Computed values

Crystal, Space group, Method, Colour CIELAB (L*), Colour CIELAB (a*), Colour CIELAB (b*), Colour CIELAB (C*)
Ta5AuS, F-43m, r²SCAN, 76, 2, 1, 2
hexagonal PdTi₂N, #194, r²SCAN, 76, 9, 0.00, 9
tetragonal MnMoLaSi₂, #119, r²SCAN, 76, 0.00, 1, 1
tetragonal Au₄CaBa₃, #123, r²SCAN, 64, 11, 6, 13